O4V2Zn (I41/amd), Cd incorporated on the Zn sublattice (Cd_Zn), 1 out of 4 | r2SCAN+D3(BJ)-ATM (remark: not the ground state) | DOS within ~0.4 eV of EF: 0.396 states/eV per atom | spin polarisation in the vicinity of the Fermi level: 99.92 % | total magnetization of the cell: 16 μ_B | largest local spin magnetic moment μ_spin: 1.665 μ_B
alpha-tin, Fe substitutional (Fe_Sn), 12.5% Fe substitution | HSE06 | DOS within ~0.4 eV of EF: 0.293 states/eV per atom | spin polarisation in the vicinity of the Fermi level: 45.97 % | total magnetization of the cell: 3.999 μ_B | largest local spin magnetic moment μ_spin: 3.644 μ_B
Ta2WRu9 (P4/mmm), neutral Ru vacancy (site 1 of 4), 48-atom cell | PBEsol | DOS within ~0.4 eV of EF: 1.043 states/eV per atom
Hf2MoPd (Fm-3m), neutral Pd vacancy (V_Pd), supercell of 32 atoms | PBEsol | DOS within ~0.4 eV of EF: 0.598 states/eV per atom
Ti7C2N5 (R-3m), P substituting for N (site 3 of 3), 20% P | MS-B86bl | DOS within ~0.4 eV of EF: 0.401 states/eV per atom
CNNbTi (C2/m) | HSE06 | DOS within ~0.4 eV of EF: 0.298 states/eV per atom
Cu4Se5Te (Pmmn) | vdW-DF3-opt2 | DOS within ~0.4 eV of EF: 0.580 states/eV per atom
Ir12Cu12Al23Ga (Cmm2) | HISS | DOS within ~0.4 eV of EF: 0.058 states/eV per atom